[r²SCAN+rVV10 shifted to the HSE06 gap] CsRbNa2I4 (space group P2/m): photon energy at which the direct absorption coefficient reaches 1 μm⁻¹ = 4.69 eV, computed optical absorption onset relative to Eg = 0.03 eV, photon energy at which the direct absorption coefficient reaches 10 μm⁻¹ = 5.56 eV, optical absorption coefficient for vertical transitions at a wavelength of 589 nm = 0.00 per μm, theoretical maximum power conversion efficiency of a 0.5 μm thick solar cell from direct absorption = 0.0 %
[r²SCAN+rVV10 shifted to the HSE06 gap] RbCaInBr6 (space group P-31c): photon energy at which the direct absorption coefficient reaches 1 μm⁻¹ = 4.24 eV, computed optical absorption onset relative to Eg = 0.12 eV, photon energy at which the direct absorption coefficient reaches 10 μm⁻¹ = 4.45 eV, optical absorption coefficient for vertical transitions at a wavelength of 589 nm = 0.00 per μm, theoretical maximum power conversion efficiency of a 0.5 μm thick solar cell from direct absorption = 0.0 %
[r²SCAN+U+rVV10 shifted to the HSE06 gap] CoSb2S2O4F12 (space group P-1): photon energy at which the direct absorption coefficient reaches 1 μm⁻¹ = 4.39 eV, computed optical absorption onset relative to Eg = 0.01 eV, photon energy at which the direct absorption coefficient reaches 10 μm⁻¹ = 4.51 eV, optical absorption coefficient for vertical transitions at a wavelength of 589 nm = 0.00 per μm, theoretical maximum power conversion efficiency of a 0.5 μm thick solar cell from direct absorption = 0.0 %
[r²SCAN shifted to the HSE06 gap with spin–orbit coupling] TlPbBiCl6 (space group P-31c): photon energy at which the direct absorption coefficient reaches 1 μm⁻¹ = 2.90 eV, computed optical absorption onset relative to Eg = 0.07 eV, photon energy at which the direct absorption coefficient reaches 10 μm⁻¹ = 3.55 eV, optical absorption coefficient for vertical transitions at a wavelength of 589 nm = 0.00 per μm, theoretical maximum power conversion efficiency of a 0.5 μm thick solar cell from direct absorption = 5.5 %
[r²SCAN+rVV10 shifted to the HSE06 gap] C16H20Cl2FeMnN6O2 (space group P-1): photon energy at which the direct absorption coefficient reaches 1 μm⁻¹ = 5.20 eV, computed optical absorption onset relative to Eg = 0.51 eV, photon energy at which the direct absorption coefficient reaches 10 μm⁻¹ = 6.67 eV, optical absorption coefficient for vertical transitions at a wavelength of 589 nm = 0.00 per μm, theoretical maximum power conversion efficiency of a 0.5 μm thick solar cell from direct absorption = 0.0 %
[r²SCAN+rVV10 shifted to the HSE06 gap] Li2TlAsBr6 (space group R-3): photon energy at which the direct absorption coefficient reaches 1 μm⁻¹ = 3.09 eV, computed optical absorption onset relative to Eg = 0.13 eV, photon energy at which the direct absorption coefficient reaches 10 μm⁻¹ = 3.41 eV, optical absorption coefficient for vertical transitions at a wavelength of 589 nm = 0.00 per μm, theoretical maximum power conversion efficiency of a 0.5 μm thick solar cell from direct absorption = 3.3 %
[r²SCAN+rVV10 shifted to the HSE06 gap] C36H30I2P2Pd (space group P-1): photon energy at which the direct absorption coefficient reaches 1 μm⁻¹ = 3.19 eV, computed optical absorption onset relative to Eg = 0.29 eV, photon energy at which the direct absorption coefficient reaches 10 μm⁻¹ = 3.72 eV, optical absorption coefficient for vertical transitions at a wavelength of 589 nm = 0.00 per μm, theoretical maximum power conversion efficiency of a 0.5 μm thick solar cell from direct absorption = 2.5 %
[r²SCAN shifted to the HSE06 gap] CaSbO2Br (space group P2_1/m): photon energy at which the direct absorption coefficient reaches 1 μm⁻¹ = 4.74 eV, computed optical absorption onset relative to Eg = 0.55 eV, photon energy at which the direct absorption coefficient reaches 10 μm⁻¹ = 5.00 eV, optical absorption coefficient for vertical transitions at a wavelength of 589 nm = 0.00 per μm, theoretical maximum power conversion efficiency of a 0.5 μm thick solar cell from direct absorption = 0.0 %
[r²SCAN+rVV10 shifted to the HSE06 gap] C14H9ClN4O2 (space group P21): photon energy at which the direct absorption coefficient reaches 1 μm⁻¹ = 3.32 eV, computed optical absorption onset relative to Eg = 0.30 eV, photon energy at which the direct absorption coefficient reaches 10 μm⁻¹ = 4.21 eV, optical absorption coefficient for vertical transitions at a wavelength of 589 nm = 0.00 per μm, theoretical maximum power conversion efficiency of a 0.5 μm thick solar cell from direct absorption = 1.8 %
[r²SCAN+rVV10 shifted to the HSE06 gap] C18H12N2O4Zn (space group P-1): photon energy at which the direct absorption coefficient reaches 1 μm⁻¹ = 4.26 eV, computed optical absorption onset relative to Eg = 0.30 eV, photon energy at which the direct absorption coefficient reaches 10 μm⁻¹ = 4.90 eV, optical absorption coefficient for vertical transitions at a wavelength of 589 nm = 0.00 per μm, theoretical maximum power conversion efficiency of a 0.5 μm thick solar cell from direct absorption = 0.0 %
[r²SCAN+U shifted to the HSE06 gap] Tutton's salt K2Fe(SO4)2·6H2O: photon energy at which the direct absorption coefficient reaches 1 μm⁻¹ = 6.50 eV, computed optical absorption onset relative to Eg = 2.17 eV, photon energy at which the direct absorption coefficient reaches 10 μm⁻¹ = 8.18 eV, optical absorption coefficient for vertical transitions at a wavelength of 589 nm = 0.00 per μm, theoretical maximum power conversion efficiency of a 0.5 μm thick solar cell from direct absorption = 0.0 %
[r²SCAN+rVV10 shifted to the HSE06 gap] RbKNa2I4 (space group P2/m): photon energy at which the direct absorption coefficient reaches 1 μm⁻¹ = 4.80 eV, computed optical absorption onset relative to Eg = 0.02 eV, photon energy at which the direct absorption coefficient reaches 10 μm⁻¹ = 5.65 eV, optical absorption coefficient for vertical transitions at a wavelength of 589 nm = 0.00 per μm, theoretical maximum power conversion efficiency of a 0.5 μm thick solar cell from direct absorption = 0.0 %
[r²SCAN shifted to the HSE06 gap] TlSmMo2O8 (space group P4/nnc) (remark: 4f levels left out): photon energy at which the direct absorption coefficient reaches 1 μm⁻¹ = 4.64 eV, computed optical absorption onset relative to Eg = 0.08 eV, photon energy at which the direct absorption coefficient reaches 10 μm⁻¹ = 4.98 eV, optical absorption coefficient for vertical transitions at a wavelength of 589 nm = 0.00 per μm, theoretical maximum power conversion efficiency of a 0.5 μm thick solar cell from direct absorption = 0.0 %
[r²SCAN shifted to the HSE06 gap] CaTeF6 (space group C2/m): photon energy at which the direct absorption coefficient reaches 1 μm⁻¹ = 5.76 eV, computed optical absorption onset relative to Eg = 0.02 eV, photon energy at which the direct absorption coefficient reaches 10 μm⁻¹ = 5.85 eV, optical absorption coefficient for vertical transitions at a wavelength of 589 nm = 0.00 per μm, theoretical maximum power conversion efficiency of a 0.5 μm thick solar cell from direct absorption = 0.0 %
[r²SCAN+rVV10 shifted to the HSE06 gap] Cs4SnO4 (space group P2_1/c): photon energy at which the direct absorption coefficient reaches 1 μm⁻¹ = 4.43 eV, computed optical absorption onset relative to Eg = 0.31 eV, photon energy at which the direct absorption coefficient reaches 10 μm⁻¹ = 5.09 eV, optical absorption coefficient for vertical transitions at a wavelength of 589 nm = 0.00 per μm, theoretical maximum power conversion efficiency of a 0.5 μm thick solar cell from direct absorption = 0.0 %
[r²SCAN+U shifted to the HSE06 gap] Li2UBr6 (space group C2/m): photon energy at which the direct absorption coefficient reaches 1 μm⁻¹ = 3.14 eV, computed optical absorption onset relative to Eg = 0.20 eV, photon energy at which the direct absorption coefficient reaches 10 μm⁻¹ = 4.67 eV, optical absorption coefficient for vertical transitions at a wavelength of 589 nm = 0.00 per μm, theoretical maximum power conversion efficiency of a 0.5 μm thick solar cell from direct absorption = 1.8 %